Simulation summary

Q: What does r2SCAN+rVV10 give for Bi2Gd6Os [P-62m, hexagonal]?
A: The mean binding energy of F in the voids is 5.12 eV per atom, the swelling on filling with F is 3.1 %, the energy above rivals once filled with F is 76 meV per atom, the mean binding energy of the F that fills it is 5.12 eV, the size of the change of volume for each F atom added is 7.8 Å³ and the F atoms taken up per formula unit is 1.